{"formula": "C5H5BO4", "sg": "P2_1/c", "xc": "r2SCAN+rVV10", "enthalpy of formation [eV atom⁻¹]": -0.67}
{"formula": "Cs2RbAg2F7", "sg": "I4/mmm", "xc": "r2SCAN", "T_lum (film thickness 10 nm) [%]": 97, "width of the hyperbolic frequency range [eV]": 0.37, "average interband dielectric loss factor ε″ over the 800–2500 nm band": 6.4}
{"formula": "UAl2", "sg": "Fd-3m", "xc": "r2SCAN", "absorption cross section per particle volume (C_abs/V) for a small sphere immersed in water, 400 to 700 nm [μm²/μm³]": 12, "absorption cross section per particle volume (C_abs/V) for a small sphere immersed in water, 700 to 1350 nm [μm²/μm³]": 4.1}
{"formula": "Rb3Ag2NiCl9", "sg": "P-3m1", "xc": "r2SCAN+U+rVV10", "average QTAIM atomic volume of Rb [Å3]": 26.9, "average QTAIM atomic volume of Ag [Å3]": 15.6, "average QTAIM atomic volume of Ni [Å3]": 9.9, "average QTAIM atomic volume of Cl [Å3]": 27.7}
{"formula": "Ni3Pt", "sg": "Cmmm", "xc": "r2SCAN", "ρ × λ (worst axis) [×10⁻¹⁶ Ω m²]": 7.18, "degree of transport spin polarisation [%]": 20}
{"formula": "Sr2NiPt3Ga4", "sg": "P-4m2", "xc": "r2SCAN", "G [GPa]": 20.8, "Young's modulus E [GPa]": 58.5, "Poisson ratio": 0.40, "crystallographic density Dx [g/cm^3]": 9.44, "hydrostatic bulk modulus [GPa]": 101, "universal anisotropy": 2.4}
{"formula": "LaCrFeP2", "sg": "I-4m2", "xc": "r2SCAN", "absorption cross section per particle volume (C_abs/V) for a small sphere immersed in water, 400 to 700 nm [μm²/μm³]": 19, "absorption cross section per particle volume (C_abs/V) for a small sphere immersed in water, 700 to 1350 nm [μm²/μm³]": 5.9}
{"formula": "Sr6Au3P", "sg": "P2_1/c", "xc": "r2SCAN", "zz component of the P electric-field-gradient tensor in its principal axis system [×10²¹ V/m²]": -0.72, "quadrupole asymmetry parameter for phosphorus": 0.70}
{"formula": "Na2CdF4", "sg": "Pbam", "xc": "r2SCAN", "computed direct band gap [eV]": 4.80}
{"formula": "Ca2AlTiSi2O9F", "sg": "P1", "xc": "r2SCAN", "number of 3p electrons per aluminum atom in filled states": 0.6, "centroid of the occupied Al 3p PDOS (E_VBM = 0) [eV]": -4.18, "number of 3d electrons per titanium atom in filled states": 2.0, "centroid of the occupied Ti 3d PDOS (E_VBM = 0) [eV]": -3.15, "number of 3p electrons per silicon atom in filled states": 0.9, "centroid of the occupied Si 3p PDOS (E_VBM = 0) [eV]": -3.82}
{"formula": "monobasic potassium phosphate (KH2PO4)", "sg": "Cc", "xc": "r2SCAN shifted to the HSE06 gap", "threshold energy for direct absorption of 1 per micrometer [eV]": 8.06, "computed onset–gap separation (E_onset − E_gap) [eV]": 0.86, "threshold energy for direct absorption of 10 per micrometer [eV]": 9.07, "direct absorption coefficient at 589 nm [per μm]": 0.00, "ideal solar cell efficiency for a 0.5 μm thick absorber with direct absorption only [%]": 0.0}
{"formula": "V4GePN2", "sg": "P-6m2", "xc": "r2SCAN", "first-neighbor distance r(V–N) [Å]": 2.00, "first-neighbor distance r(V–P) [Å]": 2.41, "first-neighbor distance r(V–Ge) [Å]": 2.67}
{"formula": "Cu2MgMn3O8", "sg": "P4_332", "xc": "r2SCAN+U", "hole effective density of states (Nv) at 300 K [per cm³]": 1.8e+20, "VB1–VB2 splitting in the spin channel of the VBM [eV]": 0.00, "energy separation between the spin-up and spin-down valence-band maxima [eV]": 0.47}
{"formula": "PrTeCl", "sg": "P4/nmm", "xc": "GW (G0W0@r2SCAN)", "remark": "4f levels left out", "computed band gap [eV]": 1.57}
{"formula": "Hg2Tl7", "sg": "P-3m1", "xc": "r2SCAN", "number of 5d electrons per mercury atom in filled states": 9.9, "barycentre of the filled part of the Hg 5d band referenced to the Fermi energy [eV]": -7.28, "number of 6s electrons per thallium atom in filled states": 1.6, "barycentre of the filled part of the Tl 6s band referenced to the Fermi energy [eV]": -5.77, "number of 6p electrons per thallium atom in filled states": 1.6, "barycentre of the filled part of the Tl 6p band referenced to the Fermi energy [eV]": -3.21}
{"formula": "ZrTi2AgN", "sg": "P4/mmm", "xc": "r2SCAN", "enthalpy of formation [eV atom⁻¹]": -0.85}
{"formula": "TaAl", "sg": "P2_1/m", "xc": "r2SCAN", "number of 5d electrons per tantalum atom in filled states": 4.2, "barycentre of the filled part of the Ta 5d band referenced to the Fermi energy [eV]": -2.13, "number of 3p electrons per aluminum atom in filled states": 2.2, "barycentre of the filled part of the Al 3p band referenced to the Fermi energy [eV]": -3.65}
{"formula": "RuGa3", "sg": "P4_2/mnm", "xc": "r2SCAN", "conduction-band density-of-states effective mass [m0]": 1.3, "effective density of states in the conduction band at 300 K [per cm³]": 3.5e+19, "E_CB2 − E_CB1 [eV]": 0.00, "hole effective mass mh* [m0]": 0.34, "effective hole mass for density of states calculations [m0]": 0.92, "hole effective density of states (Nv) at 300 K [per cm³]": 2.2e+19}
{"formula": "Mn3Rh4Sn", "sg": "I4/mmm", "xc": "r2SCAN", "ε2^inter(0.5 eV)": 30, "ε2^inter(0.75 eV)": 24, "ε2^inter(1 eV)": 26, "ε2^inter(1.25 eV)": 27, "ε2^inter(1.5 eV)": 26, "ε2^inter(2 eV)": 19}
{"formula": "HgCdS2", "sg": "P3m1", "xc": "r2SCAN+rVV10", "average Hg Bader charge [e]": 0.60, "average Cd Bader charge [e]": 0.94, "average S Bader charge [e]": -0.77}
{"formula": "Ca2Pt4Al3Ge", "sg": "P-4m2", "xc": "r2SCAN", "width of the hyperbolic frequency range [eV]": 0.00, "average interband dielectric loss factor ε″ over the 800–2500 nm band": 42}
{"formula": "C15H21NO2", "sg": "P-1", "xc": "r2SCAN+rVV10", "valence-band hole effective mass at an angle of 12° to c [m0]": 14, "mh* (20° from b*) [m0]": 22, "hole effective mass mh* at 21° from [100] [m0]": 38}
{"formula": "Cu4AuZn3", "sg": "Pmma", "xc": "r2SCAN", "absorption cross section per particle volume (C_abs/V) for a small sphere immersed in water, 400 to 700 nm [μm²/μm³]": 25, "absorption cross section per particle volume (C_abs/V) for a small sphere immersed in water, 700 to 1350 nm [μm²/μm³]": 1.3}
{"formula": "MgZrBi2", "sg": "P4/mmm", "xc": "r2SCAN+rVV10", "computed electronic band gap Eg with SOC included [eV]": 0.00}